| Crystal | Space group | Theory | Remark | me* [mₑ] |
|---|---|---|---|---|
| SnIrNb | F-43m, No. 216 | PBEsol | - | 0.22 |
| B7P2As3Sb2 | R3m, No. 160 | HSE06 | - | 0.31 |
| LuCdNO | Pmma, No. 51 | r2SCAN+D4 | - | 0.26 |
| AlPO3Se | P1 | PBEsol | - | 0.46 |
| Al3Sc4N7 | R3m, No. 160 | r²SCAN | - | 0.41 |
| OsSi4Sb4 | P1, No. 1 | PBEsol | doubtful | 0.23 |
| IrRbLiKH6 | F-43m, No. 216 | LDA | - | 0.45 |
| MgGeZn2S4 | Pmm2, No. 25 | r2SCAN+rVV10 | doubtful | 0.46 |
| Pb5SSe2Te2 | R3m, No. 160 | LDA | doubtful: the gap is so narrow that the bands may be inverted | 0.10 |
| InTlCl2F4 | C2/m, No. 12 | r²SCAN | - | 0.56 |
| ZnHgCdMg2S5 | Cm, No. 8 | BLYP+D3(BJ) | - | 0.19 |
| HfAg2Cs2Se2S2 | C2, No. 5 | PBEsol | - | 0.32 |